Simulation summary

- NbSnSe2Te2 (P2/m): PBE+D3(BJ) density of states within about 0.2 eV of the Fermi energy 0.424 states/eV per atom
- orthorhombic NiSi(001) surface (No. 62), 5.5 Å thick: vdW-DF-cx density of states within about 0.2 eV of the Fermi energy 0.623 states/eV per atom
- Bi3Se4 (No. 166), ultrathin sheet, 1 layer thick: r²SCAN density of states within about 0.2 eV of the Fermi energy 0.347 states/eV per atom
- IrSi2(111) surface (No. 225), 6.6 Å thick: LDA density of states within about 0.2 eV of the Fermi energy 0.505 states/eV per atom
- Al, slab model of the (10-10) surface, about 7 Å thick, with ruthenium in place of the outermost aluminum: PBE (remark: doubtful) density of states within about 0.2 eV of the Fermi energy 0.735 states/eV per atom
- PdSi(001) surface (No. 59), 15.0 Å thick: vdW-DF density of states within about 0.2 eV of the Fermi energy 0.178 states/eV per atom
- CoCu(100) surface (No. 12), 16.2 Å thick: r²SCAN density of states within about 0.2 eV of the Fermi energy 0.598 states/eV per atom, spin polarization ratio near the Fermi energy -51.23 %, max. atomic spin moment ms 1.893 μ_B
- Sr2CoH6(111) surface (No. 225), 4.3 Å thick: LDA density of states within about 0.2 eV of the Fermi energy 0.363 states/eV per atom
- WC-type TaAs(11-20) surface, 10.1 Å thick: PBEsol (remark: doubtful) density of states within about 0.2 eV of the Fermi energy 0.345 states/eV per atom
- Ni2B (No. 140): PBEsol density of states within about 0.2 eV of the Fermi energy 0.602 states/eV per atom
- Th2Cu(101) surface (No. 140), 8.9 Å thick: r²SCAN density of states within about 0.2 eV of the Fermi energy 1.225 states/eV per atom
- Pd, slab model of the (110) surface, about 8 Å thick, with copper in place of the outermost palladium: PBE density of states within about 0.2 eV of the Fermi energy 1.404 states/eV per atom
- TiSSe (No. 186): PBE+D3(BJ) density of states within about 0.2 eV of the Fermi energy 0.267 states/eV per atom
- LiPd2Sn(110) surface (No. 225), 4.5 Å thick: RPBE (remark: doubtful) density of states within about 0.2 eV of the Fermi energy 0.430 states/eV per atom
- HfGe2 (Cmcm), (001) surface, 7.4 Å film: LDA density of states within about 0.2 eV of the Fermi energy 0.349 states/eV per atom
- rock salt HfC(001) surface (No. 225), 20.7 Å thick: PBEsol density of states within about 0.2 eV of the Fermi energy 0.116 states/eV per atom
- dhcp Co(0001) surface, 9.9 Å thick: PBEsol density of states within about 0.2 eV of the Fermi energy 0.941 states/eV per atom, spin polarization ratio near the Fermi energy -67.24 %, max. atomic spin moment ms 1.759 μ_B
- Ti2SiGe (C2/m), (100) surface, 6.5 Å film: r²SCAN density of states within about 0.2 eV of the Fermi energy 0.585 states/eV per atom
- TaSnTe4 (No. 10): rVV10 density of states within about 0.2 eV of the Fermi energy 0.482 states/eV per atom
- GaAl2(001) surface (No. 139), 5.9 Å thick: LDA (remark: doubtful) density of states within about 0.2 eV of the Fermi energy 0.501 states/eV per atom
- ordered Zr0.5Ti0.5Si(010) surface (No. 26), 15.4 Å thick: r²SCAN density of states within about 0.2 eV of the Fermi energy 0.596 states/eV per atom
- InTe, slab model of the (110) surface, about 11 Å thick, with lead in place of the outermost indium: PBEsol density of states within about 0.2 eV of the Fermi energy 0.372 states/eV per atom
- Co2NiSi6(100) surface (No. 71), 7.6 Å thick: PBE density of states within about 0.2 eV of the Fermi energy 0.544 states/eV per atom
- tetragonal SnP: PBEsol+D3 density of states within about 0.2 eV of the Fermi energy 0.247 states/eV per atom, average vF 13.70 10⁵ m/s